Calculated properties

Calculations on a dilute Ir solute in WCo7 [P-6m2] with DFT-r2SCAN (remark: it replaces W) yield a solution enthalpy at the solid solubility limit of -0.45 eV, a solute-induced volume change of 2.9 Å³ per solute atom and a magnetic moment m of the solute of 0.7 μ_B. Calculations on a dilute Ga solute in ordered TiGe<sub>0.75</sub>Si<sub>0.25</sub> [P2<sub>1</sub>/m] with DFT-r2SCAN (remark: it replaces Ge) yield a solution enthalpy at the solid solubility limit of 0.12 eV and a solute-induced volume change of 0.4 Å³ per solute atom. Calculations on a dilute Ni solute in ζ-Mn<sub>2</sub>N with DFT-r2SCAN (remark: it replaces Mn) yield a solution enthalpy at the solid solubility limit of 1.33 eV and a solute-induced volume change of -2.8 Å³ per solute atom. Calculations on dilute O replacing B (O<sub>B</sub>) in orthorhombic RuB<sub>2</sub> with DFT-r2SCAN yield a solution enthalpy at the solid solubility limit of 5.47 eV and a solute-induced volume change of 3.6 Å³ per solute atom. With DFT-r2SCAN, we obtain for a dilute Y solute in CaAg2Ge2 [I4/mmm] (remark: it replaces Ca) a solution enthalpy at the solid solubility limit of 0.08 eV and a solute-induced volume change of -3.6 Å³ per solute atom. With DFT-r2SCAN, we obtain for a dilute Sn solute in TiPt8 [I4/mmm] (remark: it replaces Ti) a solution enthalpy at the solid solubility limit of 0.14 eV and a solute-induced volume change of 4.8 Å³ per solute atom. With DFT-r2SCAN, we obtain for a dilute F solute on N's site in WC-type MoN [P-6m2] a solution enthalpy at the solid solubility limit of 2.91 eV and a solute-induced volume change of 5.2 Å³ per solute atom. Calculations on a dilute Ba solute in platinum selenide Pt<sub>5</sub>Se<sub>4</sub> [P2<sub>1</sub>/c] with DFT-r2SCAN (remark: it replaces Se) yield a solution enthalpy at the solid solubility limit of 3.33 eV and a solute-induced volume change of 18.4 Å³ per solute atom. With DFT-r2SCAN, we obtain for a dilute Ta solute in ZrSi2 [Cmcm] (remark: it replaces Zr) a solution enthalpy at the solid solubility limit of 0.77 eV and a solute-induced volume change of -5.9 Å³ per solute atom. With DFT-r2SCAN, we obtain for dilute O replacing N (O<sub>N</sub>) in titanium niobium nitride TiNbN<sub>2</sub> [P4/mmm] a solution enthalpy at the solid solubility limit of 0.34 eV and a solute-induced volume change of 1.4 Å³ per solute atom. Calculations on a dilute Mo solute in TaW [Pm-3m] with DFT-r2SCAN (remark: it replaces W) yield a solution enthalpy at the solid solubility limit of 0.06 eV and a solute-induced volume change of -0.3 Å³ per solute atom. Calculations on a dilute Ru solute in alpha-SnO [P4/nmm] with r2SCAN+rVV10 (remark: it replaces Sn) yield a solution enthalpy at the solid solubility limit of 4.03 eV, a solute-induced volume change of -0.2 Å³ per solute atom, a magnetic moment m of the solute of 1.2 μ_B and a strongest solute–vacancy binding energy among neighboring sites of 0.86 eV. Calculations on a dilute Ge solute in Yb-Au-In compound YbAuIn [P-62m] with DFT-r2SCAN (remark: it replaces Au) yield a solution enthalpy at the solid solubility limit of -0.04 eV and a solute-induced volume change of -1.1 Å³ per solute atom. With DFT-r2SCAN, we obtain for a dilute V solute in palladium telluride Pd<sub>8</sub>Te [I4/mmm] (remark: it replaces Te) a solution enthalpy at the solid solubility limit of 0.13 eV, a solute-induced volume change of -7.6 Å³ per solute atom and a magnetic moment m of the solute of 1.6 μ_B. With DFT-r2SCAN, we obtain for a dilute Si solute in scandium sulfide Sc<sub>3</sub>S<sub>4</sub> [C2/m] (remark: it replaces S) a solution enthalpy at the solid solubility limit of 1.32 eV and a solute-induced volume change of 7.4 Å³ per solute atom. Calculations on a dilute Cu solute in Y-Sn compound Y<sub>5</sub>Sn<sub>3</sub> [P6<sub>3</sub>/mcm] with DFT-r2SCAN (remark: it replaces Sn) yield a solution enthalpy at the solid solubility limit of 0.62 eV and a solute-induced volume change of -7.5 Å³ per solute atom.